{"formula": "Al4Au2YSi", "sg": "P4/nmm, No. 129", "xc": "DFT-HSE06", "DOS within ~0.4 eV of EF [states/eV per atom]": 0.182}
{"formula": "AgPdLa2Ge2", "sg": "P-6m2, No. 187", "case": "Au dopant on an Ag site (Au_Ag), 11.1% Au", "xc": "DFT-PBEsol", "remark": "doubtful: the cells may differ in a second way, such as a distortion that only some of them made, so their differences needn't come from the stated change", "DOS within ~0.4 eV of EF [states/eV per atom]": 0.716}
{"formula": "(11-20)-oriented CrNaSe2 surface", "sg": "R3m, No. 160", "case": "9.3 Å film", "xc": "DFT (LDA)", "remark": "doubtful: it includes the strain energy of another functional's geometry", "surface energy γ [J/m²]": 0.8}
{"formula": "K2H6CoP2O8", "sg": "C2/m, No. 12", "case": "neutral H vacancy defect (Vac_H) (next to 1 O), 38-atom cell", "xc": "SCAN0", "remark": "doubtful", "calculated width of the largest electronic gap close to EF [eV]": 2.935, "calculated energy gap between occupied and unoccupied states [eV]": 2.935}
{"formula": "Co2Nb", "sg": "Fd-3m, No. 227", "case": "Cr dopant on a Nb site (Cr_Nb), 1 in 8", "xc": "PBEsol+DMFT", "long-time d-shell moment in the paramagnet (maximum over sites) [μ_B]": 2.778, "instantaneous d-shell moment (maximum over sites) [μ_B]": 3.237}
{"formula": "Hf3Zr2S2Se8", "sg": "Cm", "xc": "MACE-MPA-0+D3(BJ) (machine-learned potential)", "K0 [GPa]": 35}
{"formula": "(010)-oriented Al4Ni4CoTi surface", "sg": "Cm, No. 8", "case": "4.1 Å film", "xc": "DFT-r2SCAN", "vacuum work function [eV]": 4.8}
{"formula": "InLa4Te3", "sg": "I4/mmm, No. 139", "case": "neutral In self-interstitial (In_i), 32-atom cell", "xc": "DFT-r2SCAN", "largest atomic shift in the host crystal [Å]": 0.424}
{"formula": "Au4Pt", "sg": "I4/m, No. 87", "case": "neutral Pt self-interstitial (Pt_i), 30-atom cell", "xc": "DFT-PBEsol", "DOS within ~0.4 eV of EF [states/eV per atom]": 0.429}
{"formula": "ordered MgS0.25Te0.75", "sg": "Pmn2_1, No. 31", "case": "As dopant on a S site (As_S), 1 in 4", "xc": "DFT-PBEsol", "total spin magnetic moment of the cell [μ_B]": 1, "largest single-site spin moment (m_max) [μ_B]": 0.329}
{"formula": "Pt2Ni", "sg": "I4/mmm", "case": "(100) surface, 5.4 Å film", "xc": "DFT-r2SCAN", "net spin moment [μB/atom]": 0.5}
{"formula": "Hf3ZnO", "sg": "Cmcm", "xc": "DFT-PBEsol", "K0 [GPa]": 161}